DFT-r2SCAN run on Cu₅Ti (space group Cmmm, orthorhombic) finished: unscreened intraband plasma energy = 4.05 eV, lowest principal unscreened plasma frequency = 2.94 eV, lowest plasmon frequency = 12.13 eV, solar absorptance of an opaque sample = 42 %, T_vis of a 10 nm film = 18 %, hyperbolic spectral bandwidth Δ(ħω) = 0.00 eV
DFT-r2SCAN run on ZnPd₂La (space group R3̄m, rhombohedral) finished: unscreened intraband plasma energy = 4.70 eV, lowest principal unscreened plasma frequency = 3.46 eV, lowest plasmon frequency = 8.88 eV, plasmonic figure of merit −ε′/ε″ at 633 nm = 0.40, solar absorptance of an opaque sample = 40 %, T_vis of a 10 nm film = 39 %
DFT-r2SCAN run on CrMo₂W (space group F4̄3m, cubic) finished: unscreened intraband plasma energy = 5.53 eV, lowest plasmon frequency = 11.09 eV, solar absorptance of an opaque sample = 35 %, T_vis of a 10 nm film = 13 %, average imaginary part of the interband relative permittivity (800–2500 nm) = 56
DFT-r2SCAN run on Ir₂V₅Ti (space group P4̄m2, tetragonal) finished: unscreened intraband plasma energy = 3.85 eV, lowest principal unscreened plasma frequency = 3.72 eV, lowest plasmon frequency = 10.87 eV, plasmonic figure of merit −ε′/ε″ at 633 nm = 0.21, solar absorptance of an opaque sample = 34 %, T_vis of a 10 nm film = 12 %
DFT-r2SCAN run on MgHfZr2C (space group P4/mmm) finished: unscreened intraband plasma energy = 3.79 eV, lowest plasmon frequency = 15.89 eV, solar absorptance of an opaque sample = 51 %, T_vis of a 10 nm film = 25 %, hyperbolic spectral bandwidth Δ(ħω) = 0.00 eV, average imaginary part of the interband relative permittivity (800–2500 nm) = 15
DFT-r2SCAN run on SnRh₃H (space group Pm3̄m, cubic) finished: unscreened intraband plasma energy = 4.08 eV, lowest plasmon frequency = 14.38 eV, solar absorptance of an opaque sample = 40 %, T_vis of a 10 nm film = 12 %, average imaginary part of the interband relative permittivity (800–2500 nm) = 31
DFT-r2SCAN run on W₂Ti (space group Fmmm, orthorhombic) finished: unscreened intraband plasma energy = 6.23 eV, lowest principal unscreened plasma frequency = 5.76 eV, lowest plasmon frequency = 15.49 eV, plasmonic figure of merit −ε′/ε″ at 633 nm = 0.05, solar absorptance of an opaque sample = 38 %, T_vis of a 10 nm film = 21 %
DFT-r2SCAN run on C14 Os₂Ce finished: unscreened intraband plasma energy = 3.25 eV, lowest principal unscreened plasma frequency = 2.94 eV, lowest plasmon frequency = 14.00 eV, solar absorptance of an opaque sample = 35 %, T_vis of a 10 nm film = 12 %, hyperbolic spectral bandwidth Δ(ħω) = 0.00 eV
DFT-r2SCAN run on SnMn₇N₂ (space group P4/mmm, tetragonal) finished: unscreened intraband plasma energy = 3.39 eV, lowest plasmon frequency = 14.66 eV, solar absorptance of an opaque sample = 49 %, T_vis of a 10 nm film = 31 %, hyperbolic spectral bandwidth Δ(ħω) = 0.00 eV, average imaginary part of the interband relative permittivity (800–2500 nm) = 26
DFT-r2SCAN run on Al₂La₅Ge₂ (space group Cmce, orthorhombic) finished: unscreened intraband plasma energy = 1.90 eV, lowest principal unscreened plasma frequency = 0.85 eV, lowest plasmon frequency = 12.45 eV, solar absorptance of an opaque sample = 47 %, T_vis of a 10 nm film = 28 %, hyperbolic spectral bandwidth Δ(ħω) = 0.00 eV
DFT-r2SCAN run on La3Rh2 (space group P-3m1) finished: unscreened intraband plasma energy = 3.61 eV, lowest principal unscreened plasma frequency = 3.21 eV, lowest plasmon frequency = 10.87 eV, solar absorptance of an opaque sample = 46 %, T_vis of a 10 nm film = 25 %, hyperbolic spectral bandwidth Δ(ħω) = 0.00 eV
DFT-r2SCAN run on Zn₂Cu (space group Cmcm, orthorhombic) finished: unscreened intraband plasma energy = 9.15 eV, lowest principal unscreened plasma frequency = 8.86 eV, lowest plasmon frequency = 12.29 eV, plasmonic figure of merit −ε′/ε″ at 633 nm = 0.93, solar absorptance of an opaque sample = 22 %, T_vis of a 10 nm film = 28 %
DFT-r2SCAN run on ThZr2Sn (space group Cmcm) finished: unscreened intraband plasma energy = 2.45 eV, lowest principal unscreened plasma frequency = 1.88 eV, lowest plasmon frequency = 15.00 eV, solar absorptance of an opaque sample = 44 %, T_vis of a 10 nm film = 23 %, hyperbolic spectral bandwidth Δ(ħω) = 0.00 eV
DFT-r2SCAN run on Rh₇Er₄Sb₆ (space group Im3̄m, cubic) finished: unscreened intraband plasma energy = 2.56 eV, lowest plasmon frequency = 15.91 eV, solar absorptance of an opaque sample = 48 %, T_vis of a 10 nm film = 26 %, average imaginary part of the interband relative permittivity (800–2500 nm) = 30
DFT-r2SCAN run on Rh₈YCa₃ (space group R3m, rhombohedral) finished: unscreened intraband plasma energy = 4.58 eV, lowest principal unscreened plasma frequency = 4.50 eV, lowest plasmon frequency = 9.89 eV, plasmonic figure of merit −ε′/ε″ at 633 nm = 0.90, solar absorptance of an opaque sample = 31 %, T_vis of a 10 nm film = 24 %
DFT-r2SCAN run on GaCuMgBa (space group R3m, rhombohedral) finished: unscreened intraband plasma energy = 3.43 eV, lowest principal unscreened plasma frequency = 2.71 eV, lowest plasmon frequency = 9.72 eV, plasmonic figure of merit −ε′/ε″ at 633 nm = 0.52, solar absorptance of an opaque sample = 44 %, T_vis of a 10 nm film = 44 %